Calculated properties

Formula; Theory; Remark; Result
gas-phase dissociation Sn(SiMe3)Cl3⁺ → SnCl3⁺ + SiMe3; ωB97M-V//ωB97X-D3(BJ); not checked against measurements; energy change on dissociation at 0 K 2.81 eV
SiH₂CH₃_ads on ruthenium (0001); rev-vdW-DF2; a bond is so stretched that an adsorbate may be little more than its pieces; "shortest Si-Ru distance (adsorbate Si, surface Ru) 2.36 Å; shortest H-Ru distance (adsorbate H, surface Ru) 1.67 Å; C–H bond length in the adsorbate 1.10 Å; C–Si bond length in the adsorbate 1.87 Å"